Computed values

r2SCAN+rVV10 predicts that WF6 adsorbed on a full inhibitor layer of acetic acid (bound by AcOH + NH2* → C2H3O2* + NH3; 4.3 per nm²) on amorphous Si3N4 with 4.3×10¹⁴ cm⁻² NH2 and 4.3×10¹⁴ cm⁻² NH (lateral cell area: 1.16 nm²) (remark: one patch of a glass that a learned potential made; the slab has a lower form) has a minimum F(molecule)–H(surface) distance of 2.40 Å, a z-position of the precursor W relative to the top heavy atom of the undisturbed layer of 0.9 Å and a net Bader charge of the adsorbed molecule of -0.03 e.
r2SCAN+rVV10 predicts that MoOF4 adsorbed on a full inhibitor layer of (dimethylamino)trimethylsilane (bound by SiMe3(NMe2) + H* → SiC3H9* + C2H7N; 2.7 per nm²) on amorphous Al2O3 with 7.2 OH/nm² (lateral cell area: 1.11 nm²) (remark: one patch of a glass that a learned potential made; the slab has a lower form) has a minimum F(molecule)–H(surface) distance of 1.77 Å, a minimum F(molecule)–Al(surface) distance of 1.98 Å, a z-position of the precursor Mo relative to the top heavy atom of the undisturbed layer of -2.3 Å and a net Bader charge of the adsorbed molecule of -0.14 e.